Calculated properties

BEEF-vdW predicts that MnCo3Ga2 in P-3m1 has a magnetic moment of 0.76 μB per atom.
DFT (PBEsol) predicts that ZnSeO4 in I41/a, #88 (fixed ZnMoO4 cell) has an electron effective mass of 0.25 electron masses.
GLLB-SC predicts that CaHfN2 in Pmmn has a hole mass (harmonic mean over directions) of 0.815 m_e.
rVV10 predicts that WMo2S2Se2Te2 in P3m1, #156 (-1% biaxial strain parallel to (0001)) (remark: doubtful: the smearing may have much effect on the result) has a computed band gap of 0.00 eV.
rVV10 gives C2H7NS in Cc, #9 an electron effective mass of 1.09 electron masses.
GFN1-xTB (tight binding) gives Ag4Cl2IBr in C2, #5 a volume of 30.7 Å³ per atom.
r2SCAN meta-GGA gives Sr5N2SeS in Cm, #8 a volume of 26.0 Å³ per atom.
WC gives rubidium copper germanide (RbCuGe2) in P42/mmc, #131 a computed smallest direct gap of 0.619 eV.
DFT (PBEsol) predicts that CrV2MoN4 in P-3m1 (P-3m1 order with 18% unlike pairs) has a density of states within about 0.4 eV of the Fermi level of 0.384 states/eV per atom and an energy relative to the P3m1 order with 9% unlike pairs of -36.64 meV/atom.
MS-PBEl gives TiCo7 in P-6m2 (remark: doubtful) a magnetic moment of 1.15 μB per atom.
rMS-RPBEl predicts that Pt3Ni4Cu intermetallic in I4/mmm, #139 (external pressure of 15 GPa) (remark: doubtful) has a magnetic moment of 0.45 μB per atom.
r2SCAN meta-GGA predicts that magnesium chromium nitride (Mg2CrN3) in C2/c, #15 (fixed Mg2WN3 cell) has a mean distance to the nearest neighbour of 1.914 Å and a mean distance from the Cr site to its 5 nearest neighbours of 1.938 Å.
r2SCAN meta-GGA gives strontium ruthenium germanide (SrRu2Ge2) in I4/mmm, #139 a formation energy of -0.55 eV per atom.
DFT (PBEsol) predicts that Ge2MgSSe2 in P-3m1 has a shear modulus (Hill average) of 41.95 GPa, a Young's modulus (Hill average) of 104.4 GPa, an elastic constant C11 of 124.9 GPa, an elastic constant C12 of 36.44 GPa and an elastic constant C13 of 46.25 GPa.
BEEF-vdW predicts that CuRhF6 in P-3 (remark: doubtful) has a largest spin moment on one atom of 0.832 μB.
SevenNet-0+D3(BJ) (machine-learned potential) predicts that ZrAs2O6F2 in P-3m1, #164 (+1.2% uniaxial deformation along [0001]) has an energy relative to the unstrained cell of 0.121 meV/atom and a uniaxial stress, positive in tension of 0.203 GPa.